## half-Heusler LiZnAs (F-43m), at 12 GPa
GW (G₀W₀@PBE) results
calculated bandgap: 1.3 eV
measured: LiZnAs (F-43m) at ambient pressure: band gap = 1.51 eV